First-principles data

With DFT-r2SCAN, we obtain for Y4Zr3O12 (P-1) a shear modulus of 81 GPa and a Young's modulus of 210 GPa.